DFT results

5-atom platinum nucleus on the clean distorted cubic TaN(100) surface, lowest-energy structure found, unreacted with the surface
functional: RPBE
remark: the same calculation in r2SCAN+rVV10 missed its lab check; a soft, vacancy-free slab, unlike the real crystal
binding energy per atom against isolated adatoms (positive if bound): 0.51 eV
energy per atom relative to the bulk metal: 0.11 eV
binding energy per atom against free atoms (positive if bound): 4.72 eV

cluster of 5 Mo atoms on Si(111) with each top Si atom bonded to one CH<sub>3</sub>, lowest-energy structure found, unreacted with the surface
functional: DFT (PBEsol)
remark: the same calculation in r2SCAN+rVV10 missed its lab check; an atom lies within the surface; includes the cost of raising sunken adatoms to the surface; rests on an intact structure that is metastable against reacting with the surface
binding energy per atom against isolated adatoms (positive if bound): 0.22 eV

Sb_6 on clean α-Al<sub>2</sub>O<sub>3</sub>(0001), lowest-energy structure found, unreacted with the surface
functional: rev-vdW-DF2
remark: the same calculation in r2SCAN+rVV10 missed its lab check
binding energy per atom against isolated adatoms (positive if bound): 1.45 eV
energy to detach one atom as an isolated adatom: 1.91 eV
binding energy per atom against free atoms (positive if bound): 2.69 eV
energy to split into adsorbed clusters of 4 and 2 atoms: 0.89 eV
energy to split into adsorbed clusters of 3 and 3 atoms: 1.16 eV

clean TiN(100) surface with an adsorbed Fe_5 cluster, lowest-energy structure found, unreacted with the surface
functional: RPBE
remark: the same calculation in r2SCAN+rVV10 missed its lab check; its magnetic state differs between methods
binding energy per atom against isolated adatoms (positive if bound): 1.11 eV
energy to detach one atom as an isolated adatom: 1.76 eV
energy per atom relative to the bulk metal: 1.31 eV
binding energy per atom against free atoms (positive if bound): 2.97 eV
energy to split into adsorbed clusters of 3 and 2 atoms: 2.36 eV